Simulation summary

Crystal; Symmetry; Case; lab value; Theory; Remark; Result
SrZnGeH2; P3m1; -; -; DFT (r2SCAN); -; magnetic moment per atom 0.00 Bohr magnetons per atom
lithium copper gallium silicide (Li₂Cu₂GaSi); P3m1; -; -; a learned potential, on a structure that the potential relaxed and DFT didn't; -; "volume of the MLFF-optimized structure without DFT optimization 12.73 A^3/atom; MLIP formation energy (MLIP-relaxed structure, no DFT relaxation) -0.143 eV atom⁻¹; ΔE_MLIP vs. competing phases (MLIP-relaxed, not DFT-relaxed) 97 meV per atom"
cesium nickel fluoride (CsNi₂F₈); P2/m; -; -; r2SCAN+U; the magnetic order is undecided; "largest site-resolved magnetic moment 0.95 μ_B; magnetisation μ0M 0.07 T; energy change from FM to the most stable non-FM ordering 0.0 meV per magnetic atom"
sodium ruthenium tantalum oxide (Na₂RuTaO₆); P2₁/c; -; -; DFT (r2SCAN); -; "largest site-resolved magnetic moment 1.35 μ_B; magnetisation μ0M 0.00 T; energy change from FM to the most stable non-FM ordering -173.8 meV per magnetic atom"
titanium iridium silicide (Ti₃Ir₂Si₃); Cmcm; -; -; DFT (r2SCAN); -; enthalpy of formation -0.92 eV atom⁻¹
zinc manganese oxide (Zn₇Mn₂O₉); P31m; -; -; r2SCAN+U; -; calculated minimum direct band gap 0.84 eV
gallium hafnium bromide (Ga₂HfBr₆); P3̄1m; -; -; GW (G0W0@r2SCAN); -; calculated band gap 3.87 eV
Ag1 Br1 Cl4; C222₁; -; -; DFT (PBE); -; cell volume per atom 39.5 A^3/atom
UCoIr5Zn; P4/mmm; -; -; DFT (PBE); -; magnetic moment per atom 0.00 Bohr magnetons per atom
cesium palladium selenide (Cs₂PdSe₄); C2/m; -; -; r2SCAN+rVV10; -; cell volume per atom 34.1 A^3/atom
B3 Li1 Na1 O1; I4/mmm; -; -; r2SCAN+rVV10; -; cell volume per atom 9.2 A^3/atom
calcium lanthanum cobalt carbide (CaLa₃Co₃C₃); Amm2; -; -; DFT (r2SCAN); -; "shear modulus μ 33 GPa; modulus of elasticity 86 GPa"
cesium bismuth gallium oxide (Cs₂Bi₂Ga₂O₇); P3̄m1; -; -; hybrid DFT (HSE06); -; calculated minimum direct band gap 4.72 eV
Eu2 F3 H1; Pn3̄m; -; -; DFT (r2SCAN); -; cell volume per atom 16.1 A^3/atom
Ta3Ni3Si2B; P-62m; -; -; DFT (r2SCAN); -; magnetic moment per atom 0.00 Bohr magnetons per atom
strontium palladium hydride (SrPdH₃); Pm3̄m; compare: elements; -; DFT (PBEsol); -; "V0 (PBEsol) 10.91 A^3/atom; formation energy calculated with the PBEsol functional -0.604 eV atom⁻¹"
barium tin sulfide (BaSnS₂); R3̄m; -; BaSnS2 (monoclinic, P21/c): density 4.6298 g/cm³ (from X-ray cell); r2SCAN+rVV10; -; "volumetric mass density 4.65 g cm⁻³; cohesive energy of the solid 4.34 eV atom⁻¹"
intermetallic NbFe₆Ga₆; P6/mmm; -; -; DFT (r2SCAN); -; "largest site-resolved magnetic moment 2.49 μ_B; magnetisation μ0M 0.00 T; absolute spin polarisation at the Fermi level 0.0 %; energy change from FM to the most stable non-FM ordering -9 meV per magnetic atom"
F2 Ir1 O2; P2₁/c; -; -; DFT (r2SCAN); -; magnetic moment per atom 0.00 Bohr magnetons per atom
Al1 Cl4 Sb2 Te2; P1̄; -; -; hybrid DFT (HSE06); -; calculated minimum direct band gap 1.42 eV
ScHfFe4; P63mc; -; -; DFT (r2SCAN); -; magnetic moment per atom 1.19 Bohr magnetons per atom
beryllium uranium nitride (BeUN₂); I4̄2d; -; -; DFT (PBE); -; "volumetric mass density 10.48 g cm⁻³; decomposition energy ΔEd (compound minus competing phases) 422 meV per atom; cohesive energy of the solid 5.94 eV atom⁻¹; electronic density of states at the Fermi level N(EF) 0.72 per eV per atom"
intermetallic LuThFe₄; F4̄3m; -; -; DFT (r2SCAN); -; "largest site-resolved magnetic moment 2.50 μ_B; magnetisation μ0M 0.90 T; absolute spin polarisation at the Fermi level 55 %; energy change from FM to the most stable non-FM ordering 88 meV per magnetic atom"
hollandite KRu₄O₈; -; -; -; DFT (PBE); -; enthalpy of formation -1.07 eV atom⁻¹
Cl5 Ge2 Na1; C2; -; -; DFT (r2SCAN); -; r2SCAN-calculated ε_inf 3.49
Cd1 S1 Se1; P2₁3; -; -; DFT (r2SCAN); -; bulk modulus 61 GPa
zinc technetium oxide (ZnTc₂O₆); P4₂/mnm; -; -; DFT (r2SCAN); -; "volumetric mass density 6.10 g cm⁻³; cohesive energy of the solid 5.02 eV atom⁻¹"
Cl8 S1; P1; -; -; rev-vdW-DF2; -; magnetic moment per atom 0.00 Bohr magnetons per atom
K2Ta3Cl9; C2/m; -; -; rev-vdW-DF2; -; "volumetric mass density 4.46 g cm⁻³; decomposition energy ΔEd (compound minus competing phases) -34 meV per atom"
B2 C1 Rh2 Th1; I4/mmm; -; -; DFT (r2SCAN); -; magnetic moment per atom 0.00 Bohr magnetons per atom
sodium zinc tin selenide (Na₂ZnSnSe₄); I4̄; -; -; r2SCAN+rVV10; -; enthalpy of formation -0.89 eV atom⁻¹
orthorhombic LaFeO₃; -; -; density 6.705 g/cm³ (orthorhombic perovskite, Pbnm, powder, XRD Rietveld refinement); r2SCAN+rVV10; -; "volumetric mass density 6.71 g cm⁻³; decomposition energy ΔEd (compound minus competing phases) -91 meV per atom; cohesive energy of the solid 6.39 eV atom⁻¹"